## (110) Sr2Rh surface (space group Fm-3m, #225), 10.2 Å thin film
r2SCAN+D3(BJ) results
E_vac − EF: 2.80 eV